First-principles data

hexagonal Co7Fe (space group P-6m2, hexagonal), (11-20) face, 4.9 Å thick layer by r2SCAN => average nearest-neighbor distance 2.362 Å, vertical distance between the film's topmost and bottommost nuclei 3.919 Å, shortest interatomic contact 2.348 Å
orthorhombic Zn3SSeTe (space group Imm2, orthorhombic), (100) face, 4.0 Å thick layer by PBEsol => γ_surf 0.32 J m-2
monoclinic Sn2Ag4Au3 (space group C2/m, monoclinic), V(Au)⁰ (next to 8 Ag and 4 Sn), relative to the pure elements, supercell of 36 atoms by r2SCAN => formation energy E_f 0.53 eV
rhombohedral Pb4Sr4S4Te3Se (space group R3m, rhombohedral) by OFR2 => directional harmonic mean hole mass ⟨1/mh*⟩⁻¹ 0.520 m_e
tetragonal MnNa2SiSe4 (space group P-4, tetragonal), Si(Mn)⁰ (site 2 of 2), relative to the pure elements, supercell of 32 atoms by HSE06 (remark: doubtful: it includes the strain energy of another functional's geometry) => formation energy E_f 3.42 eV
rhombohedral PbLa2I2 (space group R-3m, rhombohedral) by rVV10 => calculated largest gap near EF 0.225 eV, calculated HOMO-LUMO gap 0.225 eV
Mo4Co3 (space group P6/mmm), V substituting for Mo (14-fold site), 6.25% V by HSE03 => DOS near EF (about ±0.4 eV) 0.712 states/eV per atom
monoclinic Ni3PdCo4 (space group C2/m, monoclinic), (010) face, 5.0 Å thick layer by EAM (force field) => γ_surf 2.05 J m-2
orthorhombic BaSrCdPBi (space group Cmc2_1, orthorhombic), (110) face, 13.3 Å thick layer by HISS => calculated energy band gap 1.09 eV
hexagonal ordered Si0.5Sn0.5 (space group P6_3mc, hexagonal), (11-20) face, H-terminated 6.3 Å slab by LDA => electron affinity (EA) 3.11 eV
orthorhombic MnWTa2 (space group Pmma, orthorhombic) by MACE-MPA-0 (machine-learned potential) => bulk modulus K 291 GPa
monoclinic Ga3Ag3Ca (space group P2_1/m, monoclinic), (010) face, 8.7 Å thick layer by PBEsol => work function φ 3.90 eV